Computed values

evGW0 from r2SCAN run on ScGaO3 (Pm-3m) finished: Eg^dir (evGW₀) = 4.23 eV
evGW0 from r2SCAN run on SiClF3 (Cmc21) finished: Eg^dir (evGW₀) = 11.46 eV
evGW0 from r2SCAN run on wolframite-type scandium tantalate finished: Eg^dir (evGW₀) = 6.66 eV
evGW0 from r2SCAN run on Zn2HgTe2Se (#36) finished: Eg^dir (evGW₀) = 1.67 eV